Ge2Si2C [Cm, no. 8] | r²SCAN+rVV10 | volume: 16.7 Å³/atom
Y3Al [Pm-3m], (111) surface, 10.9 Å film | PBEsol | surface energy: 1.14 J/m2
Ta2NbAl2 [P4/mbm, no. 127], (101) surface plane, d_slab = 12.4 Å | r²SCAN+SOC | calculated band gap: 0.00 eV
Cr2As [P4/nmm, no. 129], (001) surface plane, d_slab = 12.4 Å | PBEsol | mean distance to the nearest neighbour: 2.447 Å | distance between the film's outermost nuclei: 10.08 Å | shortest distance between two atoms: 2.392 Å
Ti5Nb2Au [I4/mmm, no. 139], neutral Ti-site vacancy (next to 8 Ti), 32-atom host supercell | PBEsol | density of states within about 0.4 eV of the Fermi level: 1.410 states/eV per atom
Hf3N [P6322, no. 182], neutral interstitial Ne atom, 24-atom host supercell | HISS (remark: doubtful: the average over energy may be far from the value at the Fermi level itself, and can even change the other way) | density of states within about 0.4 eV of the Fermi level: 0.262 states/eV per atom
L12-ordered Fe3Pt, Sn on the Fe site, 1-in-24 replacement | r2SCAN | mean distance from the doped site to its 12 nearest neighbours: 2.758 Å
Sr6RhSb2 [P-62m, no. 189], (10-10) surface plane, d_slab = 15.0 Å | HSE03 | calculated band gap: 0.00 eV
ZrS2 [R-3m, no. 166] | HSE06+D3 | lattice constant a: 3.664 Å | lattice constant c: 18.39 Å | density: 3.621 g/cm³ | mean distance to the nearest neighbour: 2.556 Å | mean distance from Zr to its 6 nearest neighbours: 2.556 Å [experiment: ZrS2 (P-3m1): density 3.81 g/cm³]
LiBa2RuO6 [R-3m], Mg substituting for Li, 1 in 4 | r2SCAN | density of states within about 0.4 eV of the Fermi level: 0.371 states/eV per atom | spin polarisation near the Fermi level: 82.21 % | net spin moment of the cell: 5 μB | largest spin moment on one atom: 0.943 μB
Li4CuNCl2 [Immm], (100) surface, 9.0 Å film | LDA | surface energy: 1.18 J/m2
ScZrN2 [P4/mmm, no. 123], (110) surface plane, d_slab = 9.0 Å | LDA (remark: doubtful: it includes the strain energy of another functional's geometry) | surface energy: 1.72 J/m2
Mg5CuZn4 [P4/mmm, no. 123], neutral interstitial O atom, 40-atom host supercell | LDA | density of states within about 0.4 eV of the Fermi level: 0.284 states/eV per atom
Mg3BN3 [P4/mmm, no. 123], (110) surface plane, d_slab = 6.5 Å | mTASK | ionization potential: 3.39 eV
TiRhCoZn [F-43m, no. 216], (110) surface plane, d_slab = 4.2 Å | r2SCAN | density of states within about 0.2 eV of the Fermi level: 0.672 states/eV per atom
ordered GaP0.25As0.25Sb0.5 [Pmm2, no. 25], neutral Sb-site vacancy, 32 atoms per supercell, pure elements as reference | PET-OMat-S (machine-learned potential) | formation energy: 2.00 eV
Ta3W2Ru [P4/mmm, no. 123], (110) surface plane, d_slab = 4.5 Å | PBEsol | work function: 4.59 eV
Ir3PtAl4 [P4/mmm, no. 123], (110) surface plane, d_slab = 4.1 Å | r²SCAN+SOC | density of states within about 0.2 eV of the Fermi level: 0.556 states/eV per atom
Ti6CN2 [P42/mnm], (001) surface, 4.6 Å film | mBEEF | calculated band gap: 0.00 eV
Hf6CuAs2 [P-62m, no. 189], (10-10) surface plane, d_slab = 12.7 Å | PBEsol | work function: 3.90 eV
perovskite BaSnO3, B on the Sn site, 1-in-8 replacement | vdW-DF-cx | calculated widest gap near the Fermi level: 0.850 eV | calculated gap between filled and empty levels: 0.000 eV [experiment: undoped BaSnO3 (cubic perovskite, Pm-3m): band gap 3.0 eV (indirect, approximate)]
HfGe2Si3N8 [R-3m, no. 166] | r²SCAN+rVV10 | calculated widest gap near the Fermi level: 1.473 eV | calculated gap between filled and empty levels: 1.473 eV
TiNi4P2 [P42/mnm, no. 136], (001) surface plane, d_slab = 3.5 Å | HISS | calculated band gap: 0.00 eV
LaPt2Ge [Pnma], (100) surface, 11.4 Å film | optPBE-vdW | work function: 4.76 eV